Computed values

amorphous InGaZnO4 of low density (4.75 g/cm³), O atom (bonded to 1 In, 2 Ga and 1 Zn; 3.13 Å from the defect) at an O vacancy (charge 0; the missing O was bonded to 1 In, 1 Ga and 2 Zn; nearest metals Zn at 2.1 Å, Ga at 2.2 Å, In at 2.3 Å, Zn at 2.4 Å and Zn at 3.0 Å)
functional: HSE06 on r²SCAN geometries
remark: such values missed their lab check; a learned potential made the glass
¹⁷O quadrupole coupling constant (C_Q): -3.40 MHz

a-SiO₂ with a surface OH coverage of 4.1 per nm², reaction O-[C4H12NSi]* + HfCp(OMe)3 → O-Hf(C5H5)(OMe)2* + [C4H12NSi]OMe (HfCp(OMe)3 = (cyclopentadienyl)trimethoxohafnium) at a full inhibitor layer of bis(dimethylamino)dimethylsilane (bound by SiMe2(NMe2)2 + H* → SiC4H12N* + C2H7N; 2.1 per nm²), supercell area 1.45 nm², p_gas = 10 Pa
functional: transition-state theory on HSE06-D3(BJ)//r²SCAN+rVV10
remark: not checked against measurements; an unconfirmed saddle; one patch of a glass that a learned potential made; the separated products may be too high; the slab has a lower form; with estimated vibrations
log10 of the net rate per site in s⁻¹ at 150 °C, ignoring competing reactions: -19.2
log10 of the net rate per site in s⁻¹ at 250 °C, ignoring competing reactions: -16.7
log10 of the net rate per site in s⁻¹ at 350 °C, ignoring competing reactions: -15.0